{"formula": "Co4PtNi", "sg": "Pmm2", "xc": "DFT (PBEsol)", "density of states within about 0.2 eV of the Fermi energy [states/eV per atom]": 1.065, "spin polarisation of the electronic states near the Fermi level [%]": -65.71, "G_Hill [GPa]": 110.5, "E_VRH [GPa]": 287.9, "maximum spin magnetic moment on a single atom [μ_B]": 1.756, "Poisson's ratio (Voigt–Reuss–Hill average)": 0.302}
{"formula": "copper manganese telluride (Cu4MnTe4)", "sg": "#121", "xc": "PET-OMat-S (machine-learned potential)", "G_Hill [GPa]": 16.06, "E_VRH [GPa]": 43.63, "C11 [GPa]": 64.53, "C12 [GPa]": 43.48, "C13 [GPa]": 43.95, "C33 [GPa]": 71.60}